Computed values

According to PBEsol on rescaled r2SCAN geometries, the W_Cu + N_i defect complex in copper (Fm-3m, No. 225) (108-site supercell, pair separation 3.15 Å, 3 common host neighbors, N coordinated by 6 Cu) (remark: not checked against measurements) has a binding energy (positive if they attract) of -0.156 eV.